Calculated properties

Calculations on the (001) surface of PdNi2P (Cmcm) (6.5 Å film) with PBEsol yield a work function of 4.12 eV.
Calculations on the (100) surface of Pd7Cu5 (C2/m) (3.6 Å film) with r2SCAN yield a work function of 4.62 eV.
Calculations on a (100) film of Sc2Zn2Sn (about 10 Å thick (on the ordered crystal's own axes), with Y for the outermost Sc) with r2SCAN yield a work function of 3.26 eV.
Calculations on the (001) surface of Ta5Ru6Pt (Immm) (12.7 Å film) with PBEsol yield a work function of 4.78 eV.
Calculations on PdCu(10-10) surface (R-3m) (9.3 Å film) with PBEsol yield a work function of 4.95 eV.
Calculations on Pd2Zn3Al2(001) surface (C2/m) (12.6 Å film) with TASK yield a work function of 4.15 eV.
With r2SCAN, we obtain for a film, in (110) orientation, of Ca5ZnIn4 (about 8 Å thick, with Al for the outermost In) a work function of 3.41 eV.
With r2SCAN, we obtain for the (100) surface of CoNi4 (I4/m) (8.2 Å film) a work function of 4.47 eV.
With HSE06, we obtain for a film, in (100) orientation, of IrCu (about 11 Å thick ({111} on the underlying cubic axes), with Pt for the outermost Cu) a work function of 5.59 eV.
Calculations on the (10-10) surface of Pd2Ag7 (P-31m) (8.5 Å film) with LDA yield a work function of 4.44 eV.
With PBEsol, we obtain for ordered Zr0.8Ti0.2N(110) surface (I4/m) (20.1 Å film) a work function of 2.42 eV.
Calculations on Ru2CoCuAl4(110) surface (P4mm) (10.5 Å film) with r2SCAN (remark: doubtful) yield a work function of 4.77 eV.